interstitial H in amorphous Ga-Zn oxide (Ga:Zn = 1:1), mean over samples, Fermi level at the conduction band minimum, against ½H2 by r²SCAN (remark: a learned potential made the glass; not checked against measurements) -> formation energy at the most stable site (charge +1) -0.65 eV, formation energy at the most stable site (charge -1, counting only the hydride at -1) 0.28 eV
H at an interstitial site in a-InGaZnO4, simulation cell of 168 atoms, sample ID 7, Fermi level at the conduction band bottom, energies vs. ½H2 by HISS (remark: a learned potential made the glass; not checked against measurements) -> formation energy at the most stable site (charge +1) -0.64 eV, formation energy at the most stable site (charge -1, counting only the hydride at -1) 0.27 eV
interstitial H in amorphous Ga-Zn oxide (Ga:Zn = 5:1), 174-atom sample no. 2, Fermi level at the conduction band minimum, against ½H2 by DD-PBE0 (remark: a learned potential made the glass; not checked against measurements) -> formation energy at the most stable site (charge +1) 0.52 eV, formation energy at the most stable site (charge -1, counting only the hydride at -1) -0.34 eV
H interstitial in 10:1:1 (In:Ga:Zn) amorphous In-Ga-Zn oxide, simulation cell of 177 atoms, sample ID 6, Fermi level at the conduction band bottom, energies vs. ½H2 by r²SCAN (remark: a learned potential made the glass; not checked against measurements; the trap may ionise in a larger cell; includes a lasting rearrangement of the glass) -> formation energy at the most stable site (charge -1, as a hydroxyl beside two trapped electrons) 1.23 eV